Relaxed structures from a DFT study of these cases:
- the etch step (*Si)(*SiH)2SiH + H2O2(g) → (*SiH)2SiH(OH) + *Si(OH) (H2O2 breaking the Si-Si back bond) on Si(110), with one H on each top Si atom
- the etch step H2O2(g) → H2O (near the surface, with no covalent bond to it) + O (on the site's own Si and its neighbour H), with the surface's Si-H parted (the first reaction of H2O2 near the Si-Si back bond of (*Si)(*SiH)2SiH) on Si(110), with one H on each top Si atom

They can include metastable forms, forms that only their symmetry keeps from distorting, and reference structures, such as a clean host or a free molecule. Many lattices were held, and may come from another functional. Learned potentials proposed many of the starting structures, and made any amorphous part.

A slab (26 H, 2 O and 60 Si atoms), relaxed in r2SCAN+rVV10 with the first 24 atoms held:
88
Lattice="11.531 0 0 0 10.8715 0 0 0 27.5" pbc="T T F"
H 0 0.874 6
H 3.844 0.874 6
H 7.687 0.874 6
H 1.922 3.203 6
H 5.766 3.203 6
H 9.609 3.203 6
H 0 6.309 6
H 3.844 6.309 6
H 7.687 6.309 6
H 1.922 8.639 6
H 5.766 8.639 6
H 9.609 8.639 6
Si 0 0 7.214
Si 3.844 0 7.214
Si 7.687 0 7.214
Si 1.922 4.077 7.214
Si 5.766 4.077 7.214
Si 9.609 4.077 7.214
Si 0 5.436 7.214
Si 3.844 5.436 7.214
Si 7.687 5.436 7.214
Si 1.922 9.513 7.214
Si 5.766 9.513 7.214
Si 9.609 9.513 7.214
Si 0 1.359 9.127
Si 3.843 1.361 9.124
Si 7.689 1.36 9.125
Si 1.921 2.718 9.126
Si 5.766 2.716 9.125
Si 9.61 2.718 9.127
Si 0 6.794 9.127
Si 3.844 6.796 9.125
Si 7.688 6.796 9.125
Si 1.921 8.152 9.126
Si 5.766 8.152 9.123
Si 9.61 8.153 9.127
Si 1.921 4.078 11.043
Si 5.766 4.08 11.04
Si 9.61 4.077 11.045
Si -0.001 5.436 11.045
Si 3.843 5.436 11.042
Si 7.688 5.437 11.043
Si 1.922 9.512 11.043
Si 5.767 9.514 11.037
Si 9.609 9.511 11.045
Si -0.001 10.87 11.045
Si 3.845 10.869 11.036
Si 7.688 10.87 11.04
Si 7.689 1.35 12.962
Si 0 1.358 12.963
Si 3.845 1.358 12.951
Si 1.922 2.715 12.958
Si 5.769 2.712 12.954
Si 9.608 2.714 12.961
Si 3.848 6.802 12.956
Si 7.683 6.8 12.959
Si 11.529 6.796 12.963
Si 1.922 8.152 12.962
Si 5.766 8.167 12.961
Si 9.608 8.156 12.966
Si 1.923 4.086 14.864
Si 5.766 4.091 14.852
Si 9.608 4.082 14.87
Si -0.001 5.425 14.869
Si 3.843 5.429 14.86
Si 7.689 5.429 14.866
Si 1.92 9.523 14.869
Si 5.769 9.518 14.886
Si 9.606 9.524 14.876
Si 3.846 10.857 14.857
Si 7.686 10.868 14.883
Si 11.529 10.863 14.873
H 0.009 0.862 16.088
H 3.815 0.887 16.055
H 7.692 0.888 16.079
H 1.93 3.219 16.082
H 5.767 3.225 16.072
H 9.603 3.216 16.088
H 0.002 6.293 16.086
H 3.854 6.294 16.08
H 7.677 6.294 16.084
H 5.755 8.603 16.064
H 1.934 8.659 16.088
H 9.61 8.651 16.09
H 5.221 1.55 17.334
O 5.809 10.71 17.868
O 5.665 1.256 18.147
H 5.117 10.343 18.438

A slab (26 H, 2 O and 60 Si atoms), relaxed in r2SCAN+rVV10 with the first 24 atoms held:
88
Lattice="11.531 0 0 0 10.8715 0 0 0 27.5" pbc="T T F"
H 0 0.874 6
H 3.844 0.874 6
H 7.687 0.874 6
H 1.922 3.203 6
H 5.766 3.203 6
H 9.609 3.203 6
H 0 6.309 6
H 3.844 6.309 6
H 7.687 6.309 6
H 1.922 8.639 6
H 5.766 8.639 6
H 9.609 8.639 6
Si 0 0 7.214
Si 3.844 0 7.214
Si 7.687 0 7.214
Si 1.922 4.077 7.214
Si 5.766 4.077 7.214
Si 9.609 4.077 7.214
Si 0 5.436 7.214
Si 3.844 5.436 7.214
Si 7.687 5.436 7.214
Si 1.922 9.513 7.214
Si 5.766 9.513 7.214
Si 9.609 9.513 7.214
Si 0 1.359 9.126
Si 3.843 1.36 9.124
Si 7.688 1.361 9.123
Si 1.922 2.717 9.126
Si 5.765 2.716 9.128
Si 9.609 2.718 9.126
Si 0 6.796 9.125
Si 3.845 6.796 9.124
Si 7.686 6.796 9.125
Si 1.922 8.152 9.125
Si 5.766 8.154 9.128
Si 9.609 8.152 9.125
Si -0.001 0 11.045
Si 3.844 0.001 11.04
Si 7.687 0.001 11.036
Si 1.923 4.076 11.043
Si 5.766 4.08 11.048
Si 9.609 4.078 11.042
Si 0.001 5.431 11.036
Si 3.845 5.437 11.041
Si 7.687 5.437 11.043
Si 1.923 9.515 11.04
Si 5.766 9.517 11.045
Si 9.607 9.513 11.04
Si 3.852 6.813 12.946
Si 0 1.36 12.963
Si 3.839 1.35 12.962
Si 7.692 1.358 12.952
Si 1.923 2.717 12.959
Si 5.763 2.706 12.964
Si 9.609 2.72 12.958
Si 0 6.789 12.95
Si 7.677 6.805 12.954
Si 9.612 8.146 12.953
Si 1.917 8.151 12.953
Si 5.767 8.184 12.982
Si 3.841 5.438 14.847
Si 3.825 -0.001 14.881
Si 1.921 4.091 14.863
Si 5.758 4.083 14.866
Si 9.605 4.09 14.865
Si 7.681 5.432 14.859
Si 11.529 5.43 14.862
Si 1.921 9.511 14.861
Si 9.615 9.512 14.857
Si 5.763 9.551 14.911
Si 0.003 10.855 14.864
Si 7.706 10.865 14.858
H 7.79 0.899 16.043
H 0.005 0.848 16.082
H 3.742 0.899 16.065
H 1.927 3.233 16.087
H 9.608 3.224 16.084
H -0.001 6.304 16.075
H 3.858 6.297 16.073
H 7.672 6.298 16.08
H 1.915 8.639 16.075
H 9.607 8.647 16.076
H 5.776 8.654 16.104
O 5.74 3.091 16.226
H 5.4 3.509 17.025
H 5.84 1.34 17.165
O 5.695 0.653 17.833
H 6.576 0.448 18.16

A slab (26 H, 2 O and 60 Si atoms), relaxed in r2SCAN+rVV10 with the first 24 atoms held:
88
Lattice="11.531 0 0 0 10.8715 0 0 0 27.5" pbc="T T F"
H 0 0.874 6
H 3.844 0.874 6
H 7.687 0.874 6
H 1.922 3.203 6
H 5.766 3.203 6
H 9.609 3.203 6
H 0 6.309 6
H 3.844 6.309 6
H 7.687 6.309 6
H 1.922 8.639 6
H 5.766 8.639 6
H 9.609 8.639 6
Si 0 0 7.214
Si 3.844 0 7.214
Si 7.687 0 7.214
Si 1.922 4.077 7.214
Si 5.766 4.077 7.214
Si 9.609 4.077 7.214
Si 0 5.436 7.214
Si 3.844 5.436 7.214
Si 7.687 5.436 7.214
Si 1.922 9.513 7.214
Si 5.766 9.513 7.214
Si 9.609 9.513 7.214
Si 0 1.359 9.125
Si 3.844 1.359 9.126
Si 7.686 1.36 9.126
Si 1.922 2.716 9.126
Si 5.765 2.717 9.126
Si 9.609 2.716 9.125
Si 0 6.796 9.126
Si 3.843 6.796 9.124
Si 7.687 6.796 9.124
Si 1.922 8.154 9.127
Si 5.765 8.154 9.125
Si 9.609 8.154 9.126
Si 0 0 11.043
Si 3.845 0.003 11.046
Si 7.685 0.002 11.046
Si 1.922 4.075 11.042
Si 5.765 4.076 11.045
Si 9.61 4.076 11.042
Si 0 5.434 11.042
Si 3.844 5.433 11.037
Si 7.687 5.433 11.037
Si 1.923 9.515 11.043
Si 5.765 9.514 11.043
Si 9.608 9.515 11.043
Si 0.001 1.358 12.961
Si 3.849 1.365 12.965
Si 7.681 1.365 12.963
Si 1.922 2.716 12.961
Si 5.765 2.736 12.977
Si 9.609 2.715 12.959
Si 0 6.794 12.96
Si 3.841 6.789 12.954
Si 7.687 6.794 12.952
Si 5.763 8.149 12.957
Si 1.922 8.152 12.958
Si 9.61 8.151 12.957
Si 1.919 4.082 14.869
Si 5.76 4.097 14.904
Si 9.612 4.082 14.867
Si 0 5.425 14.868
Si 3.833 5.43 14.868
Si 7.692 5.423 14.858
Si 1.923 9.519 14.866
Si 5.766 9.52 14.861
Si 9.609 9.52 14.864
Si 0.001 10.861 14.868
Si 3.844 10.862 14.87
Si 7.687 10.863 14.868
H 7.744 6.335 16.048
H 3.85 0.855 16.089
H 7.683 0.857 16.085
H 11.53 0.858 16.084
H 1.923 3.212 16.083
H 5.768 3.203 16.096
H 9.604 3.212 16.082
H -0.001 6.298 16.081
H 3.774 6.336 16.055
H 1.926 8.648 16.082
H 5.768 8.644 16.075
H 9.609 8.65 16.08
O 5.586 5.608 17.746
H 7.45 5.814 17.901
H 5.202 6.476 17.938
O 6.775 5.641 18.578

A slab (26 H, 2 O and 60 Si atoms), relaxed in r2SCAN+rVV10 with the first 24 atoms held:
88
Lattice="11.531 0 0 0 10.8715 0 0 0 27.5" pbc="T T F"
H 0 0.874 6
H 3.844 0.874 6
H 7.687 0.874 6
H 1.922 3.203 6
H 5.766 3.203 6
H 9.609 3.203 6
H 0 6.309 6
H 3.844 6.309 6
H 7.687 6.309 6
H 1.922 8.639 6
H 5.766 8.639 6
H 9.609 8.639 6
Si 0 0 7.214
Si 3.844 0 7.214
Si 7.687 0 7.214
Si 1.922 4.077 7.214
Si 5.766 4.077 7.214
Si 9.609 4.077 7.214
Si 0 5.436 7.214
Si 3.844 5.436 7.214
Si 7.687 5.436 7.214
Si 1.922 9.513 7.214
Si 5.766 9.513 7.214
Si 9.609 9.513 7.214
Si 0 1.359 9.126
Si 3.845 1.36 9.126
Si 7.687 1.36 9.126
Si 1.922 2.716 9.124
Si 5.767 2.718 9.126
Si 9.61 2.717 9.126
Si 0 6.796 9.125
Si 3.844 6.797 9.125
Si 7.687 6.796 9.126
Si 1.922 8.154 9.126
Si 5.766 8.154 9.125
Si 9.609 8.154 9.126
Si 0.001 -0.001 11.043
Si 3.845 0.001 11.043
Si 7.686 0.001 11.044
Si 1.923 4.079 11.038
Si 5.766 4.078 11.044
Si 9.609 4.078 11.042
Si 0 5.436 11.042
Si 3.845 5.436 11.04
Si 7.687 5.436 11.043
Si 1.924 9.514 11.043
Si 5.766 9.513 11.044
Si 9.608 9.515 11.042
Si 0 1.36 12.96
Si 3.848 1.361 12.961
Si 7.685 1.362 12.961
Si 1.923 2.715 12.951
Si 5.766 2.726 12.968
Si 9.609 2.718 12.959
Si 0.001 6.801 12.956
Si 3.845 6.786 12.963
Si 7.686 6.796 12.962
Si 1.927 8.152 12.959
Si 5.763 8.152 12.963
Si 9.608 8.154 12.959
Si 1.923 4.096 14.848
Si 5.764 4.088 14.882
Si 9.61 4.088 14.865
Si 3.847 5.435 14.887
Si 7.687 5.428 14.871
Si 11.529 5.432 14.862
Si 1.924 9.519 14.868
Si 5.766 9.522 14.87
Si 9.611 9.522 14.867
Si 0.003 10.861 14.867
Si 3.844 10.864 14.869
Si 7.689 10.862 14.867
H 0.005 0.861 16.082
H 3.841 0.866 16.082
H 7.695 0.86 16.083
H 1.893 3.198 16.051
H 5.778 3.205 16.087
H 9.619 3.218 16.082
H 0.006 6.295 16.083
H 3.832 6.332 16.076
H 7.697 6.302 16.083
H 1.924 8.648 16.083
H 5.765 8.652 16.085
H 9.612 8.65 16.081
H 1.861 4.298 17.668
O 3.71 4.3 18.026
O 2.384 4.837 18.285
H 3.855 3.8 18.842

A slab (26 H, 2 O and 60 Si atoms), relaxed in r2SCAN+rVV10 with the first 24 atoms held:
88
Lattice="11.531 0 0 0 10.8715 0 0 0 27.5" pbc="T T F"
H 0 0.874 6
H 3.844 0.874 6
H 7.687 0.874 6
H 1.922 3.203 6
H 5.766 3.203 6
H 9.609 3.203 6
H 0 6.309 6
H 3.844 6.309 6
H 7.687 6.309 6
H 1.922 8.639 6
H 5.766 8.639 6
H 9.609 8.639 6
Si 0 0 7.214
Si 3.844 0 7.214
Si 7.687 0 7.214
Si 1.922 4.077 7.214
Si 5.766 4.077 7.214
Si 9.609 4.077 7.214
Si 0 5.436 7.214
Si 3.844 5.436 7.214
Si 7.687 5.436 7.214
Si 1.922 9.513 7.214
Si 5.766 9.513 7.214
Si 9.609 9.513 7.214
Si 0 1.359 9.126
Si 3.844 1.36 9.126
Si 7.688 1.359 9.126
Si 1.922 2.717 9.126
Si 5.766 2.716 9.124
Si 9.61 2.717 9.126
Si 0 6.796 9.126
Si 3.844 6.797 9.124
Si 7.688 6.797 9.124
Si 1.922 8.154 9.126
Si 5.766 8.154 9.125
Si 9.61 8.154 9.127
Si 0 0 11.044
Si 3.845 0.001 11.044
Si 7.687 0.002 11.045
Si 1.921 4.078 11.042
Si 5.766 4.078 11.039
Si 9.609 4.078 11.043
Si -0.001 5.436 11.042
Si 3.844 5.434 11.038
Si 7.687 5.435 11.039
Si 1.923 9.515 11.044
Si 5.767 9.514 11.043
Si 9.608 9.513 11.045
Si 3.848 1.366 12.959
Si 7.685 1.365 12.961
Si 11.53 1.362 12.96
Si 1.922 2.718 12.959
Si 5.766 2.731 12.964
Si 9.609 2.721 12.962
Si 0 6.796 12.96
Si 3.845 6.792 12.955
Si 7.689 6.785 12.961
Si 5.769 8.147 12.956
Si 1.923 8.151 12.959
Si 9.607 8.151 12.96
Si 1.92 4.087 14.867
Si 5.771 4.085 14.887
Si 9.609 4.087 14.873
Si -0.001 5.429 14.868
Si 3.846 5.422 14.862
Si 7.69 5.431 14.881
Si 1.921 9.521 14.865
Si 5.766 9.527 14.854
Si 9.609 9.519 14.869
Si 3.841 10.864 14.863
Si 7.69 10.865 14.867
Si 11.53 10.862 14.865
H 0.001 0.859 16.082
H 3.848 0.856 16.084
H 7.684 0.858 16.087
H 1.925 3.219 16.084
H 5.758 3.167 16.064
H 9.617 3.213 16.086
H 0.005 6.3 16.083
H 3.82 6.319 16.063
H 7.703 6.326 16.075
H 1.923 8.654 16.083
H 5.765 8.661 16.076
H 9.608 8.652 16.086
H 5.405 7.007 17.347
O 5.866 5.255 17.871
O 5.771 6.669 18.181
H 5.145 4.904 18.414

A slab (26 H, 2 O and 60 Si atoms), relaxed in r2SCAN+rVV10 with the first 24 atoms held:
88
Lattice="11.531 0 0 0 10.8715 0 0 0 27.5" pbc="T T F"
H 0 0.874 6
H 3.844 0.874 6
H 7.687 0.874 6
H 1.922 3.203 6
H 5.766 3.203 6
H 9.609 3.203 6
H 0 6.309 6
H 3.844 6.309 6
H 7.687 6.309 6
H 1.922 8.639 6
H 5.766 8.639 6
H 9.609 8.639 6
Si 0 0 7.214
Si 3.844 0 7.214
Si 7.687 0 7.214
Si 1.922 4.077 7.214
Si 5.766 4.077 7.214
Si 9.609 4.077 7.214
Si 0 5.436 7.214
Si 3.844 5.436 7.214
Si 7.687 5.436 7.214
Si 1.922 9.513 7.214
Si 5.766 9.513 7.214
Si 9.609 9.513 7.214
Si 0 1.36 9.125
Si 3.845 1.36 9.126
Si 7.688 1.36 9.126
Si 1.922 2.717 9.125
Si 5.766 2.718 9.127
Si 9.61 2.717 9.126
Si 0.001 6.796 9.126
Si 3.844 6.796 9.125
Si 7.687 6.796 9.124
Si 1.923 8.154 9.126
Si 5.765 8.153 9.125
Si 9.609 8.154 9.126
Si 0.001 0 11.042
Si 3.847 0.002 11.045
Si 7.688 0.003 11.045
Si 1.922 4.076 11.043
Si 5.766 4.076 11.047
Si 9.609 4.076 11.042
Si 0 5.435 11.043
Si 3.844 5.433 11.039
Si 7.687 5.434 11.037
Si 1.924 9.516 11.042
Si 5.767 9.514 11.042
Si 9.61 9.515 11.043
Si 0 1.358 12.96
Si 3.85 1.365 12.962
Si 7.685 1.364 12.964
Si 1.922 2.716 12.96
Si 5.768 2.732 12.978
Si 9.611 2.717 12.961
Si 0.001 6.794 12.961
Si 3.843 6.794 12.955
Si 7.691 6.791 12.954
Si 5.768 8.147 12.955
Si 1.922 8.152 12.957
Si 9.611 8.152 12.958
Si 1.921 4.083 14.867
Si 5.774 4.104 14.894
Si 9.612 4.085 14.868
Si 0.001 5.426 14.869
Si 3.839 5.427 14.863
Si 7.7 5.438 14.87
Si 1.922 9.52 14.866
Si 5.766 9.524 14.855
Si 9.609 9.517 14.87
Si -0.001 10.86 14.868
Si 3.842 10.863 14.867
Si 7.69 10.862 14.869
H 0.001 0.859 16.083
H 3.847 0.858 16.085
H 7.68 0.854 16.088
H 1.927 3.212 16.082
H 5.769 3.227 16.102
H 9.61 3.214 16.082
H 0.003 6.3 16.081
H 3.798 6.321 16.064
H 7.737 6.333 16.061
H 1.927 8.649 16.081
H 9.605 8.647 16.084
H 5.767 8.653 16.077
H 5.528 6.963 17.246
O 5.699 6.31 17.943
O 6.932 6.841 18.503
H 6.608 7.162 19.356

A slab (26 H, 2 O and 60 Si atoms), relaxed in r2SCAN+rVV10 with the first 24 atoms held:
88
Lattice="11.531 0 0 0 10.8715 0 0 0 25" pbc="T T F"
H 0 0.874 6
H 3.844 0.874 6
H 7.687 0.874 6
H 1.922 3.203 6
H 5.766 3.203 6
H 9.609 3.203 6
H 0 6.309 6
H 3.844 6.309 6
H 7.687 6.309 6
H 1.922 8.639 6
H 5.766 8.639 6
H 9.609 8.639 6
Si 0 0 7.214
Si 3.844 0 7.214
Si 7.687 0 7.214
Si 1.922 4.077 7.214
Si 5.766 4.077 7.214
Si 9.609 4.077 7.214
Si 0 5.436 7.214
Si 3.844 5.436 7.214
Si 7.687 5.436 7.214
Si 1.922 9.513 7.214
Si 5.766 9.513 7.214
Si 9.609 9.513 7.214
Si 0.001 1.367 9.124
Si 3.838 1.362 9.119
Si 7.693 1.362 9.119
Si 1.921 2.726 9.131
Si 5.766 2.713 9.123
Si 9.61 2.725 9.131
Si 0 6.785 9.127
Si 3.841 6.793 9.136
Si 7.689 6.794 9.135
Si 1.912 8.147 9.125
Si 5.765 8.144 9.116
Si 9.619 8.147 9.124
Si 5.766 4.077 11.037
Si 9.606 4.088 11.049
Si 1.897 9.505 11.04
Si 5.765 9.51 11.019
Si 9.635 9.506 11.039
Si 3.825 10.837 11.003
Si 7.705 10.837 11.002
Si 0.001 0.032 11.055
Si 1.927 4.088 11.051
Si 0.001 5.442 11.058
Si 3.847 5.441 11.067
Si 7.685 5.44 11.065
Si 3.821 1.308 12.909
Si 7.71 1.31 12.907
Si 5.765 2.605 12.859
Si 5.766 8.172 12.941
Si 0.001 1.429 12.966
Si 1.959 2.746 12.976
Si 9.574 2.745 12.974
Si 0 6.79 12.989
Si 3.854 6.812 12.983
Si 7.68 6.814 12.978
Si 1.918 8.162 12.972
Si 9.614 8.163 12.971
O 5.765 3.514 14.251
Si 7.686 10.863 14.85
Si 0.001 0.052 14.852
Si 1.994 4.109 14.903
Si 9.538 4.114 14.895
Si 0.002 5.389 14.886
Si 5.765 9.523 14.856
Si 1.9 9.558 14.868
Si 9.631 9.56 14.867
Si 3.843 10.864 14.854
H 5.779 3.037 15.102
Si 3.723 5.727 15.07
Si 7.805 5.729 15.063
H 3.079 6.78 15.918
H 8.458 6.781 15.908
H 3.867 0.908 16.038
H 7.662 0.908 16.034
H 0 0.903 16.081
H 1.98 3.221 16.104
H 9.547 3.225 16.099
H 11.53 6.269 16.095
H 5.768 8.631 16.059
H 1.85 8.73 16.108
H 9.68 8.733 16.108
Si 5.762 5.3 16.197
O 5.696 3.729 16.801
H 5.784 6.191 17.4
H 6.199 3.566 17.603

A slab (26 H, 2 O and 60 Si atoms), relaxed in r2SCAN+rVV10 with the first 24 atoms held:
88
Lattice="11.531 0 0 0 10.8715 0 0 0 25" pbc="T T F"
H 0 0.874 6
H 3.844 0.874 6
H 7.687 0.874 6
H 1.922 3.203 6
H 5.766 3.203 6
H 9.609 3.203 6
H 0 6.309 6
H 3.844 6.309 6
H 7.687 6.309 6
H 1.922 8.639 6
H 5.766 8.639 6
H 9.609 8.639 6
Si 0 0 7.214
Si 3.844 0 7.214
Si 7.687 0 7.214
Si 1.922 4.077 7.214
Si 5.766 4.077 7.214
Si 9.609 4.077 7.214
Si 0 5.436 7.214
Si 3.844 5.436 7.214
Si 7.687 5.436 7.214
Si 1.922 9.513 7.214
Si 5.766 9.513 7.214
Si 9.609 9.513 7.214
Si 0.001 1.367 9.125
Si 3.838 1.362 9.118
Si 7.693 1.362 9.119
Si 1.921 2.726 9.131
Si 5.766 2.712 9.121
Si 9.61 2.726 9.132
Si 0 6.785 9.127
Si 3.841 6.794 9.136
Si 7.69 6.794 9.136
Si 1.912 8.148 9.125
Si 5.766 8.144 9.117
Si 9.618 8.148 9.125
Si 5.764 4.081 11.032
Si 1.898 9.505 11.041
Si 5.766 9.511 11.019
Si 9.635 9.507 11.041
Si 3.826 10.837 11.002
Si 7.705 10.839 11.005
Si 0.002 0.032 11.056
Si 1.926 4.088 11.05
Si 9.605 4.088 11.051
Si 0 5.443 11.059
Si 3.845 5.443 11.066
Si 7.685 5.441 11.065
Si 3.823 1.309 12.906
Si 7.709 1.313 12.91
Si 5.764 2.609 12.852
Si 5.766 8.173 12.942
Si 0.002 1.429 12.966
Si 1.96 2.747 12.976
Si 9.575 2.747 12.976
Si 0.001 6.791 12.99
Si 3.854 6.811 12.986
Si 7.679 6.815 12.979
Si 1.92 8.162 12.973
Si 9.614 8.163 12.971
O 5.755 3.529 14.237
Si 0.002 0.053 14.853
Si 1.995 4.109 14.903
Si 9.539 4.115 14.898
Si 0.003 5.389 14.887
Si 5.765 9.524 14.857
Si 1.902 9.561 14.868
Si 9.633 9.56 14.867
Si 3.846 10.867 14.852
Si 7.687 10.863 14.851
H 5.769 3.057 15.09
Si 3.727 5.724 15.072
Si 7.806 5.732 15.065
H 3.079 6.777 15.919
H 8.459 6.784 15.909
H 3.87 0.912 16.035
H 7.663 0.906 16.037
H -0.001 0.905 16.082
H 1.98 3.219 16.103
H 9.546 3.227 16.102
H 0.002 6.268 16.097
H 5.767 8.631 16.06
H 1.855 8.734 16.108
H 9.68 8.733 16.108
Si 5.766 5.297 16.204
O 5.704 3.719 16.79
H 5.792 6.179 17.412
H 6.246 3.531 17.561
